First-principles data

Formula	Case	Method	Remark	Result
cassiterite (tin(IV) oxide)	Bi incorporated on the Sn sublattice (Bi_Sn), lowest-energy structure taken separately for each charge	DFT (r2SCAN)	not checked against measurements	lowest principal value of the defect elastic dipole, q = +1, Fermi energy at the valence-band maximum (expansion positive) 1.9 eV; P2 (principal elastic dipole components ordered P1 ≤ P2 ≤ P3, positive = expansive), q = +1, EF = E_VBM 5.3 eV; maximum eigenvalue of the elastic dipole tensor Pij for q = +1 and EF = E_VBM (positive = expansive) 6.5 eV
W_i in amorphous SiO₂	net charge +1, mean of the cells	DFT (r2SCAN)	this method missed its lab check; a learned potential made the glass; an electronic state is unsure	migration energy barrier to a distance of 10 Å, referenced to the lowest site 2.12 eV
cyclo[CCCCHCH]* on Si/Ti-terminated Ti₅Si₃(0001)	-	rev-vdW-DF2	the program warned about an electronic state	net Bader charge of the adsorbate -2.38 e; change in work function due to adsorption of one adsorbate per 1.44 nm² -0.15 eV; ω_max of the adsorbate (harmonic) 3121 cm^-1
grain-boundary Ni in fcc Cu (Σ9 asymmetric tilt, planes (111)/(1̄1̄5), axis [11̄0])	areal solute density 1/1.00 nm⁻²	DFT (PBEsol)	only its sign in r2SCAN was checked against measurements	Rice-Wang ΔW_sep per solute, most favorable free-surface site on either side of the fracture (< 0 embrittling) 0.01 eV